First-principles data

Calculations on Na2PuCl5 (Cmcm) with r²SCAN+rVV10 yield a conduction-band density-of-states effective mass of 8.2 mₑ, an effective density of states in the conduction band at 300 K of 5.9e+20 per cm³, an energy distance to the next-lowest conduction band with the same spin orientation of 0.00 eV, an energy separation to the opposite-spin conduction band minimum of 1.62 eV, a hole effective mass m_p* of 42 mₑ and a m_h* (DOS) of 16 mₑ.

With r²SCAN+U, we obtain for CaMo2O4 (Pnma) a conduction-band density-of-states effective mass of 5.6 mₑ, an effective density of states in the conduction band at 300 K of 3.3e+20 per cm³, an energy distance to the next-lowest conduction band with the same spin orientation of 0.00 eV, a hole effective mass m_p* of 16 mₑ, a m_h* (DOS) of 14 mₑ and a valence band effective density of states N_v at 300 K of 1.3e+21 per cm³.

Calculations on Bi12RuO20 (I23) with DFT-r2SCAN yield a conduction-band density-of-states effective mass of 2.7 mₑ, an effective density of states in the conduction band at 300 K of 1.1e+20 per cm³, a spacing of the two lowest CBs of 0.00 eV, a hole effective mass m_p* of 7.7 mₑ, a m_h* (DOS) of 11 mₑ and a valence band effective density of states N_v at 300 K of 9.5e+20 per cm³.

Calculations on RbTbTe4 (P4/nbm) with r²SCAN+rVV10 yield a conduction-band density-of-states effective mass of 2.5 mₑ, an effective density of states in the conduction band at 300 K of 9.9e+19 per cm³, a spacing of the two lowest CBs of 0.20 eV, a hole effective mass m_p* of 0.39 mₑ, a m_h* (DOS) of 0.89 mₑ and a valence band effective density of states N_v at 300 K of 2.1e+19 per cm³.

With r²SCAN+rVV10, we obtain for K2CaZr(C2O4)4·8H2O (I-4) a conduction-band density-of-states effective mass of 8.5 mₑ, an effective density of states in the conduction band at 300 K of 6.2e+20 per cm³, a spacing of the two lowest CBs of 0.41 eV, a hole effective mass m_p* of 6.8 mₑ, a m_h* (DOS) of 16 mₑ and a valence band effective density of states N_v at 300 K of 1.7e+21 per cm³.

With DFT-r2SCAN, we obtain for LiCaOCl (P63mc) a conduction-band density-of-states effective mass of 0.47 mₑ, an effective density of states in the conduction band at 300 K of 8e+18 per cm³, a spacing of the two lowest CBs of 0.98 eV, a hole effective mass m_p* of 8.3 mₑ, a m_h* (DOS) of 21 mₑ and a valence band effective density of states N_v at 300 K of 2.5e+21 per cm³.

With DFT-r2SCAN, we obtain for Cu2ZnTeO6 (C2/c) a conduction-band density-of-states effective mass of 12 mₑ, an effective density of states in the conduction band at 300 K of 1e+21 per cm³, an energy distance to the next-lowest conduction band with the same spin orientation of 0.00 eV, a hole effective mass m_p* of 5.4 mₑ, a m_h* (DOS) of 12 mₑ and a valence band effective density of states N_v at 300 K of 1.1e+21 per cm³.

With r²SCAN+U+rVV10, we obtain for NaMnInBr4 (P21/m) a conduction-band density-of-states effective mass of 1.2 mₑ, an effective density of states in the conduction band at 300 K of 3.1e+19 per cm³, an energy distance to the next-lowest conduction band with the same spin orientation of 0.02 eV, a hole effective mass m_p* of 1.4 mₑ, a m_h* (DOS) of 2.6 mₑ and a valence band effective density of states N_v at 300 K of 1.1e+20 per cm³.

Calculations on OII-HfO2 with DFT-r2SCAN yield a conduction-band density-of-states effective mass of 1.1 mₑ, an effective density of states in the conduction band at 300 K of 2.7e+19 per cm³, a spacing of the two lowest CBs of 0.92 eV, a hole effective mass m_p* of 1.6 mₑ, a m_h* (DOS) of 2.7 mₑ and a valence band effective density of states N_v at 300 K of 1.1e+20 per cm³.

With r²SCAN+rVV10, we obtain for Al2GeBr8 (C2/m) a conduction-band density-of-states effective mass of 2.3 mₑ, an effective density of states in the conduction band at 300 K of 8.6e+19 per cm³, a spacing of the two lowest CBs of 0.00 eV, a hole effective mass m_p* of 3.7 mₑ, a m_h* (DOS) of 6.9 mₑ and a valence band effective density of states N_v at 300 K of 4.5e+20 per cm³.

With DFT-r2SCAN, we obtain for KSO3Cl (Pnma) a conduction-band density-of-states effective mass of 1.7 mₑ, an effective density of states in the conduction band at 300 K of 5.8e+19 per cm³, a spacing of the two lowest CBs of 0.11 eV, a hole effective mass m_p* of 11 mₑ, a m_h* (DOS) of 15 mₑ and a valence band effective density of states N_v at 300 K of 1.4e+21 per cm³.

With r²SCAN+rVV10, we obtain for MoO(AsF6)F3 (P21/c) a conduction-band density-of-states effective mass of 20 mₑ, an effective density of states in the conduction band at 300 K of 2.2e+21 per cm³, a spacing of the two lowest CBs of 0.00 eV, a m_h* (DOS) of 34 mₑ, a valence band effective density of states N_v at 300 K of 5.1e+21 per cm³ and an energy spacing of the two uppermost valence bands of 0.00 eV.